r2SCAN meta-GGA run on tetragonal As2 Cr4 Zr1 (P42/mnm) finished: density ρ = 6.75 g/cm^3, formation energy ΔEcp relative to the most competing phases = 173 meV per atom, crystal binding energy relative to isolated atoms = 3.95 eV atom⁻¹, Fermi-level density of states = 0.45 per eV per atom
r2SCAN+rVV10 run on orthorhombic rubidium selenide (Rb2Se) (Pnma) finished: density ρ = 3.67 g/cm^3, crystal binding energy relative to isolated atoms = 2.72 eV atom⁻¹ [measured: Rb2Se (Fm-3m): density = 3.22 g/cm³, cohesive energy = 2.78 eV per atom (heats of formation)]
r2SCAN+U run on orthorhombic chromium(II,III) fluoride (Cr2F5) (Cmmm) finished: density ρ = 1.34 g/cm^3, formation energy ΔEcp relative to the most competing phases = 69 meV per atom
r2SCAN meta-GGA run on trigonal Ir1 O6 Sc2 (P312) finished: density ρ = 6.03 g/cm^3, crystal binding energy relative to isolated atoms = 5.97 eV atom⁻¹
r2SCAN+U run on orthorhombic chromium(II) chloride (CrCl2) (Pnnm) finished: density ρ = 2.90 g/cm^3, formation energy ΔEcp relative to the most competing phases = -87 meV per atom [measured: density = 2.878 g/cm³ (orthorhombic)]
r2SCAN meta-GGA run on trigonal B2 Co1 Ti3 (P3m1) finished: density ρ = 5.13 g/cm^3, crystal binding energy relative to isolated atoms = 5.69 eV atom⁻¹, Fermi-level density of states = 0.604 per eV per atom
r2SCAN meta-GGA run on Sr12(O2)13 (P-1) finished: density ρ = 4.38 g/cm^3
r2SCAN meta-GGA run on monoclinic Hf1 Mn5 Rh6 (C2/m) finished: density ρ = 10.22 g/cm^3, formation energy ΔEcp relative to the most competing phases = -3 meV per atom, crystal binding energy relative to isolated atoms = 5.18 eV atom⁻¹, Fermi-level density of states = 0.60 per eV per atom
r2SCAN+U run on tetragonal Ca4 Mn1 O5 (P4/nmm) finished: density ρ = 3.70 g/cm^3, formation energy ΔEcp relative to the most competing phases = 13 meV per atom
r2SCAN+D4 run on triclinic chlorine monoxide (ClO) (P-1) finished: density ρ = 2.17 g/cm^3
r2SCAN meta-GGA run on tetragonal Co4 Ge3 La2 Sn1 (P4mm) finished: density ρ = 7.84 g/cm^3, crystal binding energy relative to isolated atoms = 4.61 eV atom⁻¹
r2SCAN+rVV10 run on hexagonal In1 Se2 Ta1 (P-6m2) finished: density ρ = 8.07 g/cm^3, formation energy ΔEcp relative to the most competing phases = -17 meV per atom, crystal binding energy relative to isolated atoms = 4.84 eV atom⁻¹, Fermi-level density of states = 0.36 per eV per atom
r2SCAN+U run on rhombohedral Cl6 Co1 Fe1 (R3) finished: density ρ = 2.95 g/cm^3, formation energy ΔEcp relative to the most competing phases = 54 meV per atom
r2SCAN+U run on monoclinic F5 Li2 Mn1 (C2/c) finished: density ρ = 3.25 g/cm^3, formation energy ΔEcp relative to the most competing phases = -1 meV per atom
r2SCAN meta-GGA run on tetragonal Gd1 H2 Rh1 (P4/mmm) finished: density ρ = 9.26 g/cm^3, crystal binding energy relative to isolated atoms = 4.18 eV atom⁻¹, Fermi-level density of states = 0.33 per eV per atom
r2SCAN+rVV10 run on RbTiCl3 (Cmcm) finished: density ρ = 3.13 g/cm^3, formation energy ΔEcp relative to the most competing phases = -36 meV per atom, crystal binding energy relative to isolated atoms = 4.03 eV atom⁻¹
r2SCAN meta-GGA run on BaSrPtH6 (Pcca) finished: density ρ = 5.94 g/cm^3, formation energy ΔEcp relative to the most competing phases = 6 meV per atom, crystal binding energy relative to isolated atoms = 3.28 eV atom⁻¹
DFT (PBE) run on orthorhombic ordered K1.5Na0.5O (Ibam) finished: density ρ = 2.36 g/cm^3, crystal binding energy relative to isolated atoms = 2.68 eV atom⁻¹
DFT (PBE) run on Pr3Ni4Ge4 (Immm) finished: density ρ = 7.48 g/cm^3, formation energy ΔEcp relative to the most competing phases = -1 meV per atom, Fermi-level density of states = 0.78 per eV per atom
r2SCAN meta-GGA run on γ′-Ni3Al (Pm-3m) finished: density ρ = 7.69 g/cm^3, formation energy ΔEcp relative to the most competing phases = -34 meV per atom, crystal binding energy relative to isolated atoms = 4.81 eV atom⁻¹, Fermi-level density of states = 0.51 per eV per atom [measured: density = 7.5 g/cm³, cohesive energy = 4.62 eV per atom (L1_2)]
r2SCAN+U+rVV10 run on monoclinic Cl7 Mo1 Re1 (P21/c) finished: density ρ = 4.02 g/cm^3
r2SCAN+D4 run on trigonal S4 Se2 Ti1 Zr2 (P-3m1) finished: density ρ = 4.15 g/cm^3, formation energy ΔEcp relative to the most competing phases = 7 meV per atom
r2SCAN meta-GGA run on Nb3B2 (P4/mbm) finished: density ρ = 7.86 g/cm^3, crystal binding energy relative to isolated atoms = 7.05 eV atom⁻¹, Fermi-level density of states = 0.27 per eV per atom [measured: density = 7.906 g/cm³ (X-ray density)]
r2SCAN meta-GGA run on orthorhombic Ga1 S6 Y3 (Cmc21) finished: density ρ = 3.83 g/cm^3, formation energy ΔEcp relative to the most competing phases = -8 meV per atom, crystal binding energy relative to isolated atoms = 5.31 eV atom⁻¹